{"formula": "M-phase (P21/c) HfO2 (-111) film with 6 layers of metal ions and vacuum on both sides", "case": "with 2 H2O taken up on each face, doped with 1 Ti for Hf per 44 Å² cell, dopants in the second cation layer", "xc": "one-shot HSE06 on r2SCAN+rVV10 orbitals and geometries", "remark": "the same calculation in r2SCAN+rVV10 missed its lab check", "segregation energy from the film's middle (negative if favorable) [eV per Ti]": 0.001}